According to PBEsol ΔSCF on r2SCAN+rVV10 geometries, a surface Al atom (bonded to 3 F and 3 O; 0.8 Å below the surface's top heavy atom; one of 14 alike) of (0001) face of alpha-phase Al<sub>2</sub>O<sub>3</sub>, fluorinated to 15.3 bridging F per nm² (remark: its lab check passed, but had no case like this; its calibration, in a metal, may not carry over) has a core-level Al 2p3/2 binding energy (from the vacuum level, calibrated to one measured line) of 81.41 eV.